Simulation summary

[r2SCAN on HSE06 geometries] beta-silicon nitride, Mn_Si, charge 0, spin 3/2, about Cs symmetry, nucleus: N with 2 Si at 1.72 Å and 1 Mn at 1.83 Å, 1.83 Å from the atom with the most spin (remark: in a test radical the isotropic part was over 25% off the all-electron value): ¹⁴N isotropic hyperfine coupling constant = -2.34 MHz, dipolar hyperfine coupling T of ¹⁴N (A∥ = A_iso + 2T) = 1.96 MHz
[DD-PBE0 on HSE06 geometries] wurtzite gallium nitride, nearest-neighbor H_i–N_i pair, charge +1, spin 1/2, about C1 symmetry, nucleus: N with 1 H at 1.03 Å, 1 N at 1.34 Å and 2 Ga at 1.97 to 1.99 Å, part of the defect, 1.34 Å from the atom with the most spin: ¹⁴N isotropic hyperfine coupling constant = 2.64 MHz, dipolar hyperfine coupling T of ¹⁴N (A∥ = A_iso + 2T) = 11.2 MHz, CQ(¹⁴N) = 2.89 MHz, Voronoi spin population of the atom = 0.169 electrons
[DD-PBE0 on HSE06 geometries] wurtzite aluminum nitride (P63mc), nearest-neighbor V_N–H_i pair, charge -1, spin 1/2, about C1 symmetry, nucleus: N with 4 Al at 1.87 to 1.90 Å, 1.9 Å from the atom with the most spin: ¹⁴N isotropic hyperfine coupling constant = 25.7 MHz, dipolar hyperfine coupling T of ¹⁴N (A∥ = A_iso + 2T) = 2.54 MHz, CQ(¹⁴N) = -0.14 MHz, Voronoi spin population of the atom = 0.058 electrons